First-principles data

Ba2CuRuO6 (I4/mmm, tetragonal) by r2SCAN+U → V/N 13.2 Å^3/atom
HfVIr (Imma, orthorhombic) by r²SCAN → distance between nearest vanadium atoms 2.48 angstrom, minimum V–Ir interatomic distance 2.57 angstrom, minimum Hf–V interatomic distance 2.95 angstrom
Cu6MgOF11 (P1, triclinic) by r2SCAN+U → ΔE_f -1.94 eV/atom
Sr2HfMoO6 (P21/c, monoclinic) by r2SCAN+U → V/N 13.3 Å^3/atom
Cs3VCl7 (P4/mbm, tetragonal) by r2SCAN+U+rVV10 → effective mass of electrons 5.00 m0
AsTeS2 (P1) by r2SCAN+rVV10 shifted to the HSE06 gap → refractive index extrapolated to infinite wavelength 2.84, ε_inf 8.09, n(589 nm) 2.64, long-wavelength birefringence 0.656, Δn at 589 nm 1.110, optical absorption edge at 1 μm⁻¹ (direct transitions only) 1.58 eV
C9H27Si3Sn (R32, rhombohedral) by r2SCAN+rVV10 shifted to the HSE06 gap → optical absorption edge at 1 μm⁻¹ (direct transitions only) 4.83 eV, calculated absorption edge offset above E_g 0.19 eV, optical absorption edge at 10 μm⁻¹ (direct transitions only) 5.08 eV, coefficient of direct absorption for 589 nm light 0.00 per μm, ideal solar cell efficiency for a 0.5 μm thick absorber with direct absorption only 0.0 %
Zn3Al2S6 (R3, rhombohedral) by r²SCAN → elastic stiffness C11 90.2 GPa, elastic stiffness C12 34.2 GPa, elastic stiffness C13 28.6 GPa, elastic stiffness C33 124 GPa, elastic stiffness C44 27.4 GPa, elastic stiffness C14 0.0 GPa
Ir9In5B4 (P-62m, hexagonal) by r²SCAN → calculated band gap with SOC 0.00 eV
V5Cr (Cmmm, orthorhombic) by r²SCAN → reflectance (λ = 450 nm) 53 %, reflectance (λ = 550 nm) 54 %, reflectance (λ = 633 nm) 53 %, reflectance (λ = 650 nm) 53 %
Zr2Pd2InBi (I-42d) by r²SCAN → bulk modulus 118 GPa
RbPbCo2Br8 (R-3, rhombohedral) by r2SCAN+U+rVV10 → E_F-referenced center of mass of the occupied Co 3d partial DOS -3.43 eV, per-atom electron population of the occupied Br(4p) states 5.5, E_F-referenced center of mass of the occupied Br 4p partial DOS -1.73 eV
BaPdAuGa2 (P4/nmm, tetragonal) by r²SCAN → V/N 22.0 Å^3/atom
ZnAl2Br8 (C2/m) by r2SCAN+rVV10 → energy separation between the two highest valence bands 0.01 eV
YBrCl2 (C2/m) by r2SCAN+rVV10 → formation energy relative to the convex hull 18 meV/atom, cohesion energy 4.61 eV/atom, crystal density 3.17 g/cm^3
Sc3InCN (P-3m1) by r²SCAN → reflectance (λ = 450 nm) 34 %, reflectance (λ = 550 nm) 45 %, reflectance (λ = 633 nm) 53 %, reflectance (λ = 650 nm) 53 %
Rh2Pt (P-3m1, trigonal) by r²SCAN → distance between nearest rhodium atoms 2.65 angstrom, distance between nearest platinum atoms 2.72 angstrom
Hg3GaAsSCl4 (P63mc) by r2SCAN+rVV10 → principal EFG component V_zz at the Ga site 2.47 ×10²¹ V/m², electric field gradient asymmetry η at the gallium nucleus 0.00, magnitude of e²qQ/h at the Ga site 10.2 MHz, maximum gallium nuclear quadrupole resonance (NQR) frequency 5.11 MHz, principal EFG component V_zz at the As site -3.27 ×10²¹ V/m², electric field gradient asymmetry η at the arsenic nucleus 0.00
Lu3AuO6 (P-1) by r²SCAN → calculated bandgap energy 2.17 eV
MgGa2O4 (P4122) by r2SCAN+SOC → hole-band spin splitting 0.00 meV, conduction-band spin splitting Δ_c 0.00 meV
NiSn3(PO4)4 (Pm, monoclinic) by r2SCAN+U → m_e*[010] 0.50 m0, m_e* at 22° from the (100) plane normal 1.6 m0, effective mass of electrons at an angle of 5° to [10−1] 1.9 m0
CsCuBrF2 (Cmcm, orthorhombic) by r²SCAN → effective mass of electrons 3.30 m0
Cs4AsH (C2/c, monoclinic) by r2SCAN+rVV10 → V/N 39.7 Å^3/atom
Cs2Sr2BiAs (P4mm, tetragonal) by r2SCAN shifted to the HSE06 gap+SOC → refractive index extrapolated to infinite wavelength 2.53, ε_inf 6.42, n(589 nm) 3.17, long-wavelength birefringence 0.031, Δn at 589 nm 0.200, optical absorption edge at 1 μm⁻¹ (direct transitions only) 1.61 eV